orthorhombic Au5 La3 Zn6 [Immm]
functional: DFT-r2SCAN
DOS(E$_F$) (with SOC): 0.46 per eV per atom

monoclinic Ag2 Hg2 I3 [C2/m]
functional: r2SCAN+rVV10
interband contribution to ε$_2$ at 3 eV: 3.3
interband contribution to ε$_2$ at 5 eV: 4.8